Simulation summary

crystal; symmetry; case; functional; result
Pt2Ni4W3; Immm; reactions: oxygen reduction, pH: 0; RPBE; limiting potential of oxygen's reduction to water in RPBE -0.69 V
Na14Cd3Sb4O20; P1; (100) surface; r2SCAN meta-GGA; surface energy 0.7 J/m^2
Ti5TaPd8; P4/mmm; -; r2SCAN meta-GGA; total magnetic moment per atom 0.0 μB/atom
AlGaMg4LiNaTe8; P-42m; -; r2SCAN+rVV10; "elastic shear modulus 11 GPa; Young modulus 31 GPa"
AlNbCo2; Cmcm; -; r2SCAN meta-GGA; mean atomic volume 13 Å3/atom
Sc6Cu2O; P21/c; (10-4) surface; r2SCAN+rVV10; work function φ 3.8 eV
Mg3Cu8GdSbSi4Te3Se12; Pm; -; r2SCAN meta-GGA; mean atomic volume 23 Å3/atom
Mg9W12O2H2S24Br16; P3; -; r2SCAN meta-GGA; calculated band gap E_g 1.0 eV